optB88-vdW//rev-vdW-DF2 gives the reaction AlH3(N(CH3)3)* → AlH2(N(CH3)3)* + H* on Rh(111) precovered with 1.9 acac per nm² (1.57 nm² cell, acac: acetylacetonate) (remark: the same calculation in rev-vdW-DF2 missed its lab check on clean surfaces' barriers) an ETS relative to the gas-phase reactant of -3.52 eV. rev-vdW-DF2 gives the reaction MoO2F2* → MoOF2* + O* on Mo(110) precovered with 14.3 Al per nm² (1.12 nm² cell) (remark: this method missed its lab check on clean surfaces' barriers) an ETS relative to the gas-phase reactant of -2.86 eV. optB88-vdW//rev-vdW-DF2 predicts that the reaction AlH3(N(CH3)3)* → AlH2(N(CH3)3)* + H* on Al/Sc-terminated Al3Sc(111) precovered with 2.5 (MeCp) per nm² (2.03 nm² cell) (remark: the same calculation in rev-vdW-DF2 missed its lab check on clean surfaces' barriers; the surface itself rearranges; may include a further rebuilding of the surface) has an ETS relative to the gas-phase reactant of -0.64 eV. optB88-vdW//rev-vdW-DF2 predicts that CH3OH* → CH3O* + H* on Ru(10-15) already carrying 8.9 × 10¹⁴ CO/cm² (slab cell with a surface area of 1.35 nm²) (remark: the same calculation in rev-vdW-DF2 missed its lab check on clean surfaces' barriers; the layer rearranges into a higher form than its reference, and a lower one may exist; the search may have missed a lower arrangement of the layer; any barrier to entering the layer is left out) has an ETS relative to the gas-phase reactant of -0.33 eV. r2SCAN+rVV10//rev-vdW-DF2 predicts that the reaction Co(iPr-amd)2* → Co(CH3CH(CH3)NC(CH2)NCH(CH3)CH3)(iPr-amd)* + H* on Si-terminated CoSi2(111) precovered with 4.0 I per nm² (1.49 nm² cell, iPr-amd: N,N'-diisopropylacetamidinate) (remark: the same calculation in rev-vdW-DF2 missed its lab check on clean surfaces' barriers; any barrier to entering the layer is left out; may be bound too weakly, as this method favours another spin) has an ETS relative to the gas-phase reactant of 0.66 eV. rev-vdW-DF2 predicts that the reaction Ir(acac)(CO)2* → Ir(acac)(CO)* + CO* on Ir(211) precovered with 1.6 acac per nm² (1.82 nm² cell, acac: acetylacetonate) (remark: this method missed its lab check on clean surfaces' barriers; the layer has a lower arrangement that the search missed; the layer rearranges into a higher form than its reference, and a lower one may exist; the search may have missed a lower arrangement of the layer) has an ETS relative to the gas-phase reactant of -3.41 eV and a coverage-induced shift of the transition-state energy from its clean-surface value, both relative to the gas phase of 0.92 eV. optB88-vdW//rev-vdW-DF2 predicts that SiH3N(CH3)2* → N(CH3)2* + SiH3* on silicon-terminated C54-TiSi2(111) with 5.9 preadsorbed I/nm² (slab cell with a surface area of 1.36 nm²) (remark: the same calculation in rev-vdW-DF2 missed its lab check on clean surfaces' barriers; the layer has a lower arrangement that the search missed; the surface itself rearranges; any barrier to entering the layer is left out) has an ETS relative to the gas-phase reactant of 0.18 eV. r2SCAN+rVV10//rev-vdW-DF2 gives the reaction MoF5* → MoF4* + F* on Si-terminated Mo3Si(110) precovered with 5.9 CH3 per nm² (1.35 nm² cell) (remark: the same calculation in rev-vdW-DF2 missed its lab check on clean surfaces' barriers; the surface itself rearranges; the layer rearranges into a higher form than its reference, and a lower one may exist; further bonds break past the saddle) an ETS relative to the gas-phase reactant of -1.97 eV and a coverage-induced shift of the transition-state energy from its clean-surface value, both relative to the gas phase of 0.92 eV. optB88-vdW//rev-vdW-DF2 predicts that the surface step CoH(PF3)4(ads) → CoH(PF3)3(ads) + PF3(ads) on Co/Si-terminated CoSi(100) with a preadsorbed CH3 coverage of 5.1 nm⁻² (slab cell with a surface area of 1.56 nm²) (remark: the same calculation in rev-vdW-DF2 missed its lab check on clean surfaces' barriers; only an estimate, as no saddle converged) has an ETS relative to the gas-phase reactant of 0.33 eV. r2SCAN+rVV10//rev-vdW-DF2 gives the dissociation of adsorbed AlH(CH3)2 into adsorbed Al(CH3)2 and H on the Cl-covered, Al-terminated Al3Ti(110) surface (10.0 Cl nm⁻²) (slab cell with a surface area of 1.4 nm²) (remark: the same calculation in rev-vdW-DF2 missed its lab check on clean surfaces' barriers; the layer has a lower arrangement that the search missed; the barrier may be far too high, as the path may not begin at the reactant's lowest pose; the saddle has no imaginary mode on a rigid slab; the surface itself rearranges; may include a further rebuilding of the surface; any barrier to entering the layer is left out) an ETS relative to the gas-phase reactant of -0.84 eV. optB88-vdW//rev-vdW-DF2 predicts that the Ni(CH2CHCH2)2* → Ni(CH2CHCH2)(CH2CHCH)* + H* step on Si-terminated NiSi2(111) at a CH2CHCH2 precoverage of 5.2 nm⁻² (slab cell with a surface area of 1.15 nm²) (remark: the same calculation in rev-vdW-DF2 missed its lab check on clean surfaces' barriers; the layer has a lower arrangement that the search missed; the layer rearranges into a higher form than its reference, and a lower one may exist; the search may have missed a lower arrangement of the layer; any barrier to entering the layer is left out) has an ETS relative to the gas-phase reactant of 1.08 eV.